Computed values

At the PBE+D3(BJ) level, AuGaCl4 (C2/m) shows an average nearest-neighbor distance at the 6-coordinate Ga site of 2.410 angstrom.